Calculated properties

formula; system; method; remark; initial-state contribution to the Ga 1s binding energy shift from the average over Ga atoms in the defect-free film [eV]; Ga 1s binding energy shift without final-state effects, relative to the same atom in the absence of the defect [eV]
low-density amorphous InGaZnO4 (4.75 g/cm³); "Ga atom (bonded to 4 O; 3.64 Å from the defect) at an O vacancy (charge 0; the missing O was bonded to 1 In and 2 Ga; nearest metals In at 1.6 Å, Ga at 1.6 Å, Ga at 2.5 Å, Ga at 3.3 Å and Ga at 3.6 Å)"; r2SCAN; "not checked against measurements; a learned potential made the glass; includes a lasting rearrangement of the glass; with the core hole its sign may differ"; -0.27; -0.13